Computed values

transition-state theory on rev-vdW-DF2//r2SCAN+rVV10 gives the reaction Mo(MeCp)(CO)(NO)* + H2 → MoH(CO)(NO)* + MeCpH on amorphous MoO3 with 4.1 OH per nm² (a model of molybdenum's native oxide), carrying the product of Mo(MeCp)(CO)2(NO) → Mo(MeCp)(CO)(NO)* + CO (10 Pa gas pressure, 1.46 nm² cell) (remark: not checked against measurements; a higher saddle may lie on the way; a lower path may exist; a spin crossing wasn't calculated; one patch of a glass that a learned potential made; the precursor's own reaction is doubtful) an Arrhenius activation energy at 250 °C, relative to the adsorbed state of 1.63 eV, a lg(k/s⁻¹) for the reaction starting from the adsorbed state, 250 °C of -4.1, a log k_b (base 10, backward reaction, s⁻¹) at 250 °C of 4.0 and a decadic logarithm of the reaction probability per incident molecule at 250 °C of -17.4.
transition-state theory on rev-vdW-DF2//r2SCAN+rVV10 gives the reaction Si(nPr)(OMe)3 → C6H15O3Si* + H* (by C-H scission; Si(nPr)(OMe)3 = trimethoxy(propyl)silane) on bare C54-TiSi2(001) (1.57 nm² cell, gas at 10 Pa) (remark: this method missed its lab check on sticking probabilities; a lower, reacted state exists; includes a rearrangement of the surface; the slab has a lower form) an Arrhenius activation energy at 250 °C, relative to the adsorbed state of 0.82 eV and a lg(k/s⁻¹) for the reaction starting from the adsorbed state, 250 °C of 5.2.
transition-state theory on rev-vdW-DF2//r2SCAN+rVV10 predicts that the reaction Hf(MeCp)2Me(OMe) → Hf(MeCp)2(OMe)* + Me* (opening one of the surface's Si-O bonds; Hf(MeCp)2Me(OMe) = methoxo(methyl)bis(methylcyclopentadienyl)hafnium) on amorphous SiO₂ after drying, with exposed, strained Si and a free OH coverage of 1.4 per nm² (10 Pa gas pressure, 1.45 nm² cell) (remark: this method missed its lab check on sticking probabilities; a higher saddle may lie on the way; one patch of a glass that a learned potential made; the slab has a lower form) has an Arrhenius activation energy at 250 °C, relative to the adsorbed state of 0.78 eV, a lg(k/s⁻¹) for the reaction starting from the adsorbed state, 250 °C of 5.4, a log k_b (base 10, backward reaction, s⁻¹) at 250 °C of -9.7 and a decadic logarithm of the reaction probability per incident molecule at 250 °C of -0.7.
transition-state theory on r2SCAN+rVV10 predicts that the reaction O-H* + HfCp(NMe2)3 → O-Hf(C5H5)(NMe2)2* + HNMe2 (HfCp(NMe2)3 = (cyclopentadienyl)tris(dimethylamido)hafnium) at a full inhibitor layer of 1,2,4-triazole (bound by triazole + OH* → C2H2N3* + H2O; 4.2 per nm²), less one molecule per cell, on amorphous HfO₂ with 6.7 OH/nm² (10 Pa gas pressure, 1.19 nm² cell) (remark: not checked against measurements; a surface atom is drawn up, over an unknown barrier; from a constrained structure, not a true saddle; one patch of a glass that a learned potential made; the top may be a constrained point on the way into the layer; with estimated vibrations) has an Arrhenius activation energy at 250 °C, relative to the adsorbed state of 1.29 eV, a log10 A (s⁻¹), reaction from the adsorbed state, 250 °C of 9.2, a lg(k/s⁻¹) for the reaction starting from the adsorbed state, 250 °C of -3.2, a log k_b (base 10, backward reaction, s⁻¹) at 250 °C of 2.4 and a decadic logarithm of the reaction probability per incident molecule at 250 °C of -13.7.